DFT results

Calculations on the reaction Mo(NMe2)4 → C8H23MoN4* + H* (by C-H scission; Mo(NMe2)4 = tetrakis(dimethylamido)molybdenum) at a full inhibitor layer of aniline (bound by aniline → C6H6N* + ½ H2; 2.7 per nm²), less one molecule per cell, on W (110), bare (1.48 nm² cell) with r2SCAN+rVV10 (remark: an unconfirmed saddle) yield a Bader charge of the reacting W atom at the transition state of 0.21 e, a Bader charge of the reacting C atom at the transition state of 0.17 e and a Bader charge of the reacting H atom at the transition state of -0.18 e.